At the r2SCAN level, KTh2V3O12 (C2/c) shows a density of states effective mass for electrons of 12 m₀, an effective density of states in the conduction band at 300 K of 9.8e+20 per cm³, an energy separation to the next conduction band of 0.00 eV, a mh* of 4.9 m₀, a hole DOS effective mass of 6.8 m₀ and a NV (300 K) of 4.5e+20 per cm³.
At the r2SCAN+U level, BrCe3O4 (Cmcm) shows a density of states effective mass for electrons of 0.77 m₀, an effective density of states in the conduction band at 300 K of 1.7e+19 per cm³, a gap to the next-higher conduction band in the same spin channel of 0.06 eV, an exchange splitting between the conduction band minima of the two spin channels of 0.28 eV, a mh* of 19 m₀ and a hole DOS effective mass of 11 m₀.
According to r2SCAN+rVV10, C9H13N5O5 (P21) has a density of states effective mass for electrons of 17 m₀, an effective density of states in the conduction band at 300 K of 1.7e+21 per cm³, an energy separation to the next conduction band of 0.00 eV, a mh* of 27 m₀, a hole DOS effective mass of 17 m₀ and a NV (300 K) of 1.7e+21 per cm³.
At the r2SCAN+rVV10 level, Cs3CuHf2Te10 (P-1) shows a density of states effective mass for electrons of 4.3 m₀, an effective density of states in the conduction band at 300 K of 2.2e+20 per cm³, an energy separation to the next conduction band of 0.00 eV, a mh* of 3.4 m₀, a hole DOS effective mass of 3.9 m₀ and a NV (300 K) of 1.9e+20 per cm³.